With r2SCAN+U, we obtain for NaCu4O(PO4)2Cl (P2_1/c) a Cl 3p PDOS per atom integrated over occupied states of 5.7 and a Cl 3p-band center vs. VBM (occupied states) of -1.35 eV.
Calculations on FeRu2O6 (P4_2/mnm) with HSE06 yield a theoretical band gap Eg of 0.30 eV.
With r²SCAN, we obtain for TaW (C2/m) a shear modulus G of 89.9 GPa, a modulus of elasticity of 241 GPa, a lateral contraction ratio ν of 0.34, a ρ of 18 g/cm^3, a bulk modulus (K) of 255 GPa and a universal anisotropy index (5G_V/GR + KV/KR − 6) of 0.07.
With r2SCAN+rVV10, we obtain for BaLaBi (I4/mmm) a bulk modulus (K) of 32.2 GPa.
With r²SCAN, we obtain for K3Ba2CeO6 (C2/m) an average net Bader charge per K atom of 0.82 e, an average net Bader charge per Ba atom of 1.51 e, an average net Bader charge per Ce atom of 2.26 e and an average net Bader charge per O atom of -1.29 e.
With r²SCAN, we obtain for Ca2CuFeO3S (P4/nmm) a total magnetic moment per atom of 0.00 Bohr magnetons per atom.
With r²SCAN, we obtain for ScZr2Ni9 (P4/mmm) a product of resistivity and electron mean free path along the least favourable axis of 26.1 ×10⁻¹⁶ Ω m².
Calculations on Pd2AgGa8 (C2/m) with r²SCAN yield an unscreened free-carrier plasma energy ħω_p of 5.13 eV, a smallest principal Drude plasma energy ħω_p of 3.95 eV, a lowest-energy plasmon of 13.54 eV, a negative of the ratio of the real to the imaginary part of the permittivity at 633 nm of 0.53, a solar absorptivity of the opaque material of 26 % and a daylight transmission at 10 nm thickness of 13 %.